formula; space group; system; theory; remark; result
monoclinic HfO2; P21/c; Ir on Hf's site, net spin 0 μB at charge -1 and 1 μB at charge -2; HSE; "a lower electronic state was found; one charge is never the lowest (negative U); from an extrapolated curve; such values missed their lab check"; reorganisation energy λ for q = -2, starting at the q = -1 equilibrium geometry 1.90 eV
orthorhombic Rh2Si; Pnma; after r2SCAN structural relaxation, unit cell with b < a < c; HSE; -; "resistivity–mean free path product for transport along a, constant-λ approximation 18.3 ×10⁻¹⁶ Ω m²; b-axis ρ₀λ figure of merit in the constant-mean-free-path approximation 17.5 ×10⁻¹⁶ Ω m²; ρ₀λ product along c (constant mean free path approximation) 13.4 ×10⁻¹⁶ Ω m²; resistivity-mean free path product ρλ in the constant-λ approximation (from the orientationally averaged conductivity) 16.1 ×10⁻¹⁶ Ω m²"
single Co adatom on 1 ML pseudomorphic Mo/Ta(110); -; -; GGA-PBEsol; "not checked against measurements; the added element's arrangement is assumed"; "lowest hopping diffusion barrier 0.496 eV; activation barrier for atomic exchange between the adatom and the surface layer 0.655 eV"
isolated As⁰–Y⁰ atom pair; -; b = 0 trajectory on the lowest electronic state found, as a function of relative translational energy; scalar-relativistic r2SCAN; not checked against measurements; "apsis of the collision at 1000 eV 0.618 Å; apsis of the collision at 3000 eV 0.4367 Å"
gaseous AsH2Cl; -; name: chloroarsine; B2GP-PLYP-D3(BJ)//ωB97X-D3(BJ); -; vertical ionization energy 10.25 eV
the aqueous cleavage of the Ge-O bond of Ge(OH)3-OSi(OH)3 (a cluster model of SiGe's oxide) by HF2⁻; -; 3 further explicit waters, etchant at 1 mol/L, an alternative to the lowest path found, associative path; PBE0-D3(BJ)/SMD//B3LYP-D4; "this method missed its lab check; the vibrations don't confirm a saddle"; overall free-energy barrier ΔG‡ (25 °C, largest climb from the reactants or any earlier minimum) 31.3 kJ mol⁻¹
pristine Ru(0001); -; "bis(acetylacetonato)dicarbonylruthenium adsorbed on a full inhibitor layer of (dimethylamino)trimethylsilane (bound by SiMe3(NMe2) → SiC5H14N* + ½ H2; 1.9 per nm²), slab cell with a surface area of 1.57 nm²"; rev-vdW-DF2//r2SCAN+rVV10; "not checked against measurements; the inhibitors move aside, over an unknown barrier"; molecular adsorption energy (negative if bound) -0.83 eV
4H-SiC; -; Al_Si, h configuration on the Si sublattice, M(q = 0) = 1 μ_B, M(q = -1) = 0 μ_B; HSE; -; "offset ΔQ of the potential energy curve minima for charge states 0 and -1 0.49 amu^½ Å; ΔR_max between charge states 0 and -1 0.04 Å"
fcc Ir(110) with a thin SiO2 capping layer generated by melt-quench; -; 38 atoms/nm² layer, averaged over 2 samples, 125 Å² surface cell; LAK + Boltzmann transport; "the same calculation in r2SCAN missed its lab check; a learned potential made the layer"; "degree of diffuse electron scattering, 1 - p (0 when purely specular) 0.803; excess resistivity × film thickness per surface, thick-film limit, mean over current directions 5.69 μΩ cm nm; thickness-normalised excess resistivity Δρ·d for one surface of a thick film, current in the [1-10] direction 4.52 μΩ cm nm; thickness-normalised excess resistivity Δρ·d for one surface of a thick film, current in the [001] direction 6.86 μΩ cm nm"
orthorhombic Zr2Ni3Si4; Cmce; r²SCAN meta-GGA geometry, axes labelled b, c, a from longest to shortest; r2SCAN + Boltzmann transport with a constant mean free path; "this method missed its lab check; a component's sign depends on the scattering that is assumed; so anisotropic that a polycrystal's value can lie far from the mean"; "weak-field ordinary Hall coefficient at 295 K with the magnetic field along the a axis 7.54 ×10⁻¹⁰ m³/C; low-field Hall coefficient R0 for H ∥ b at T = 295 K 2.42 ×10⁻¹⁰ m³/C; weak-field ordinary Hall constant at 295 K for a c-axis field (positive if hole-like) -0.746 ×10⁻¹⁰ m³/C; direction-averaged ordinary low-field Hall coefficient RH at 295 K (negative for electrons) 3.07 ×10⁻¹⁰ m³/C"
gas-phase reaction AlEt2Cl + H2O → AlEt2(OH) + HCl; -; -; ωB97M-V; -; "absolute wavenumber of the transition state's imaginary normal mode 134 cm⁻¹; interatomic distance between oxygen and hydrogen in the transition state, for the bond that breaks 1.629 Å; interatomic distance between aluminum and chlorine in the transition state, for the bond that breaks 2.693 Å; internuclear distance of the partially formed Cl-H bond in the activated complex 1.353 Å; internuclear distance of the partially formed Al-O bond in the activated complex 1.774 Å"
gas-phase reaction TaF4(NHMe) → TaHF4 + HN=CH2; -; -; r2SCAN-D4//PBE0-D3(BJ); not checked against measurements; enthalpy change of the reaction at 298 K 240.0 kJ mol⁻¹
clean, 2×1-reconstructed three-layer Ge film on Si(001); -; reaction PH3(g) → PH2* + H* (dissociative adsorption) at the two atoms of one dimer (bare Ge and bare Ge), lateral cell area of 2.36 nm²; RPBE//r2SCAN+rVV10; not checked against measurements; "energy of adsorption before reaction, with negative values for bound states -0.38 eV; reaction energy relative to the separated reactants -0.76 eV"
polar Pca2₁ phase of Hf0.5Zr0.5O2 with 6.25 cat.% Al and compensating vacancies on 1.56% of O sites; -; uniform switching through the tetragonal structure, (001) film, ε_biax = -1%, one quasirandom Hf15Zr15Al2O63 cell; r2SCAN+rVV10; the tetragonal structure is distorted; "average anion displacement relative to the cations 0.494 Å; anion effective charge Z_eff averaged over its displacement -2.00 e"
amorphous InGaZnO_x (In/Ga/Zn molar ratio 5/1/3); -; Zn atom (bonded to 5 O at 1.98 to 2.08 Å), sample 4, generated by quenching, no defect introduced; LAK on r2SCAN geometries; "such values missed their lab check; a learned potential made the glass"; zinc-67 quadrupolar coupling C_Q 22.1 MHz
gas-phase dissociative electron attachment e⁻ + BF3(SMe2) → BF3⁻ + Me2S; -; -; B2GP-PLYP-D3(BJ)//ωB97X-D3(BJ); not checked against measurements; 0 K thermochemical threshold energy 0.98 eV